Computed values

HSE06-D3(BJ)//r²SCAN+rVV10 with a ωB97M-V cluster correction run on α-cristobalite SiO2(101) with 4.9 single silanols per nm², reaction O-SnBr3* + NH3 → O-SnBr2(NH2)* + HBr (co-reactant's ligand exchange; following O-H* + SnBr4 → O-SnBr3* + HBr; the grafted Sn is bonded to one O of the surface), 1.63 nm² cell (remark: not checked against measurements) finished: reactant adsorption energy (negative if bound) = -1.21 eV, net energy change from isolated reactants to isolated products = 0.74 eV, energy of the adsorbed products relative to the separated reactants, prior to desorption = 0.36 eV, ΔE for desorption of the volatile product = 0.38 eV